Computed values

| crystal | space group | case | functional | remark | result |
|---|---|---|---|---|---|
| ScInN2 | P4/mmm | - | DFT-r2SCAN | without LO-TO splitting | top zone-centre optical mode 527 1/cm |
| MgZnSSe | P3m1 | - | HSEsol | - | calculated lowest direct bandgap 2.852 eV |
| Cd3SSeTe(010) slab | Imm2 | thickness t = 11.1 Å | DFT-PBEsol | - | ionization potential 5.4 eV |
| Ta3CN2(010) slab | Amm2 | thickness t = 13.8 Å | DFT-PBE | - | electron work function 4.4 eV |
| ThMn2Ge2(100) slab | I4/mmm | thickness t = 4.0 Å | DFT-PBEsol | - | net spin moment 0.9 Bohr magnetons per atom |
| InAlSe2 | Cm | neutral Al-on-In antisite (site 1 of 3), 36-atom cell | PBE+D3 | - | calculated largest eigenvalue gap in the neighborhood of the Fermi level 1.181 eV; calculated electronic gap between occupied and empty levels 1.181 eV |
| hexagonal close-packed rhodium metal | - | - | optB88-vdW | - | mean density of states in a window of roughly ±0.2 eV centred on EF 1.690 states/eV per atom |
| AlBN2 | Cm | - | PBE+D3(BJ) | - | formation energy referenced to the P63mc phases of BN and AlN 324.9 meV atom⁻¹ |
| WMoC2S2(010) slab | Cm | thickness t = 5.6 Å | DFT-PBE | doubtful: it includes the strain energy of another functional's geometry | γ_surf -0.5 J m-2 |
| epsilon-Cu3Sn | Pmmn | - | DFT-r2SCAN | - | mean density of states in a window of roughly ±0.2 eV centred on EF 0.254 states/eV per atom |
| marcasite-type copper diselenide(110) slab | - | thickness t = 7.9 Å | DFT-PBEsol | doubtful: it includes the strain energy of another functional's geometry | γ_surf 0.6 J m-2 |
| Sc2AlInO6 | R3 | - | DFT-PBEsol | doubtful: it includes the strain energy of another functional's geometry | formation energy referenced to the R32 phases of ScInO3 and ScAlO3 -8.010 meV atom⁻¹ |